TiNbC [P3m1] / PBE / E<sub>f</sub> -0.59 eV/atom
AlGa3P4 [P-43m] / LDA / E<sub>f</sub> -0.44 eV/atom
hexagonal InAg<sub>2</sub>Sb [P-6m2, no. 187] / PET-MAD-S 1.6 (machine-learned potential) / E<sub>f</sub> 0.04 eV/atom
tetragonal Ta<sub>3</sub>TiC<sub>4</sub> [P4/mmm, no. 123] / r2SCAN / E<sub>f</sub> -0.86 eV/atom
trigonal Ga<sub>2</sub>PSb [P3m1, no. 156] / revPBE (remark: doubtful: it includes the strain energy of another functional's geometry) / E<sub>f</sub> -0.18 eV/atom
NiSn2 [P-3m1] / RPBE / E<sub>f</sub> -0.02 eV/atom
tetragonal InAl<sub>2</sub>P<sub>2</sub>As [I-4m2, no. 119] / PBEsol / E<sub>f</sub> -0.40 eV/atom
tetragonal ZrRuNiSi<sub>2</sub> [I-4m2, no. 119] / PBEsol / E<sub>f</sub> -0.84 eV/atom
TiW2CN2 [P-6m2] / PBEsol / E<sub>f</sub> -0.90 eV/atom
B1 TiC / r2SCAN / E<sub>f</sub> -1.04 eV/atom [experimental value: formation enthalpy -184.1 kJ/mol (298.15 K, oxygen bomb calorimetry)]
tetragonal CuAl<sub>3</sub> [P4/mmm, no. 123] / SevenNet-l3i5 (machine-learned potential) / E<sub>f</sub> -0.09 eV/atom
cubic Ru<sub>3</sub>OsAl<sub>4</sub> [Im-3m, no. 229] / PET-OMAD-S (machine-learned potential) / E<sub>f</sub> -0.56 eV/atom
CoAgAl3 [P3m1] / MACE-MPA-0 (machine-learned potential) / E<sub>f</sub> -0.26 eV/atom
rhombohedral Al<sub>4</sub>P<sub>3</sub>As [R3m, no. 160] / r2SCAN / E<sub>f</sub> -0.71 eV/atom
cubic TiNbMoRu [F-43m, no. 216] / PBEsol / E<sub>f</sub> -0.35 eV/atom
hexagonal RbAuTe [P6<sub>3</sub>/mmc, no. 194] / PET-OMAD-S (machine-learned potential) / E<sub>f</sub> -0.61 eV/atom
orthorhombic WNbC<sub>2</sub> [Pmm2, no. 25] / PET-MAD-S 1.6 (machine-learned potential) / E<sub>f</sub> -0.32 eV/atom
hexagonal AgCu<sub>2</sub>Sb [P-6m2, no. 187] / vdW-DF-cx / E<sub>f</sub> 0.28 eV/atom
tetragonal Ag<sub>2</sub>InSn [P4/mmm, no. 123] / LDA / E<sub>f</sub> 0.07 eV/atom
hexagonal NiAl<sub>3</sub> [P-6m2, no. 187] / PBE (remark: doubtful: it includes the strain energy of another functional's geometry) / E<sub>f</sub> -0.19 eV/atom [experimental value: NiAl3 (ε, Pnma): formation enthalpy -150.7 kJ/mol, or -0.3905 eV/atom]
wurtzite SiC, started as wurtzite / LDA (remark: doubtful: it includes the strain energy of another functional's geometry) / E<sub>f</sub> -0.29 eV/atom [experimental value: SiC (3C, F-43m): formation enthalpy -0.332 eV/atom]
tetragonal Ni<sub>2</sub>Si [I4/mmm, no. 139] / PBE / E<sub>f</sub> -0.39 eV/atom [experimental value: Ni2Si (orthorhombic, Pnma): formation enthalpy -34.1 kcal/mol, or -0.493 eV/atom (298 K)]
HfNiSi [F-43m] / PET-OMat-S (machine-learned potential) / E<sub>f</sub> -0.81 eV/atom
tetragonal Ta<sub>2</sub>RuAl<sub>5</sub> [P4/mmm, no. 123] / r2SCAN / E<sub>f</sub> -0.26 eV/atom